Benchmark for ThBC (P4122)

Density: calculated: r²SCAN+rVV10 9.37 g/cm³; DFT-r2SCAN 9.29 g/cm³ | experiment: 9.47 g/cm³ (from unit cell)